DFT results

Q: What does DFT-r2SCAN give for In5Se2S4 (space group R-3m, no. 166)?
A: The formation enthalpy is -0.63 eV per atom.

Task: estimate the Meep, on r²SCAN+rVV10 result for In2SbTe (space group P4/mmm, no. 123).
Answer: image contrast of the mask's dense lines 93.3 % and best focus (BF) difference between two pitches on the photomask 12.3 nm

Q: What does DFT-r2SCAN give for SrHgZn4 (space group P-6m2)?
A: The shear modulus G is 30 GPa and the E-modulus is 77 GPa.

Q: What does r²SCAN+U give for LiNbO3-type MnTiO3?
A: The shear modulus G is 75 GPa and the E-modulus is 197 GPa.

Q: What does DFT-HSE06 give for Si7P8 (space group P21/m)?
A: The magnetic moment per atom is 0.00 Bohr magnetons per atom.

Task: estimate the DFT-HSE06 result for MgZnS2 (space group Pna21).
Answer: BTE-calculated a-axis lattice thermal conductivity κL at T = 300 K at the HSE06 level 12.34 W/(m K), HSE06 phonon thermal conductivity in the b direction at 300 K from Boltzmann transport theory 12.86 W/(m K), κL along c at 300 K (HSE06, phonon BTE) 13.43 W/(m K), phonon mean-free-path at a normalised accumulated thermal conductivity of 0.5 at 300 K (Peierls–Boltzmann equation, HSE06) 170.6 nm, directionally averaged lattice thermal conductivity κL of the isotopically pure crystal at 300 K from the HSE06 phonon BTE 13.32 W/(m K) and four-phonon scattering fraction for heat-carrying phonons at 300 K (BTE, HSE06) 8.1 %

Task: estimate the DFT-r2SCAN result for Rb3Ba4AgHf2Zr2Nb4O24 (space group Cmm2, no. 35).
Answer: volume 13.9 Å3/atom

Task: estimate the r²SCAN+U result for Ba8Fe7GaSi4O28 (space group P1).
Answer: density 4.72 g/cm³ and energy relative to competing phases 18 meV atom⁻¹

Q: What does DFT-r2SCAN give for Cu3Zn (space group I4/mmm)?
A: The computed electronic band gap is 0.00 eV.

Task: estimate the HSEsol result for Rb4LiSn8TeI3Cl16 (space group P1, no. 1).
Answer: computed E_gap with SO coupling 2.71 eV, density 3.60 g/cm³ and energy relative to competing phases 44 meV atom⁻¹

Task: estimate the DFT-r2SCAN result for a NaCdSb(100) slab (space group Pnma, no. 62).
Answer: surface energy 0.33 J/m^2

Task: estimate the DFT-r2SCAN result for Ba3LaInP4 (space group P-43n, no. 218) (temperature: 300).
Answer: r2SCAN-BTE phonon thermal conductivity at 300 K, maximised over all directions 0.59 W/(m K), directionally averaged lattice thermal conductivity κl at 300 K for a monoisotopic composition (Peierls–Boltzmann equation, r2SCAN) 0.59 W/(m K), four-phonon scattering fraction for heat-carrying modes at 300 K from the Boltzmann transport equation with r2SCAN 10.6 %, mean free path above which phonons carry half of the heat at 300 K (Boltzmann transport, r²SCAN) 22.5 nm, phononic thermal conductivity κph parallel to the crystallographic a axis at 300 K from the BTE at the r2SCAN level 0.59 W/(m K) and κ_lat,b (300 K, BTE, r2SCAN) 0.59 W/(m K)

Q: What does DFT-PBEsol give for Sn3AsTe2 (space group P-3m1)?
A: The shear modulus G is 21 GPa and the E-modulus is 55 GPa.

Task: estimate the DFT-r2SCAN result for a Ca6AgIn2(110) slab (space group P42/mnm, no. 136).
Answer: surface energy 0.60 J/m^2

Q: What does DFT-r2SCAN give for LaNiH4 (space group Cmcm)?
A: The volume is 9.5 Å3/atom.

Q: What does DFT-HSE06 give for Y3Cu8MgO16 (space group P1, no. 1)?
A: The max. atomic moment is 0.70 Bohr magnetons, the μ0M is 0.04 T and the energy advantage of parallel spin alignment over the best alternative arrangement is -2 meV per magnetic atom.